DFT results

formula	system	functional	remark	log10 of the equilibrium fractional coverage by the intact molecule, ignoring reactions (250 °C)
methyl-terminated amorphous SiO<sub>2</sub> with residual OH (2.8 Si-CH<sub>3</sub> and 1.4 OH per nm²), a model of SiOCH	1,2-ethanedithiol adsorbed, in-plane cell area 1.45 nm², pressure of the gas 10 Pa	transition-state theory on r2SCAN+rVV10	not checked against measurements; one patch of a glass that a learned potential made; the slab may have a lower form	-5.4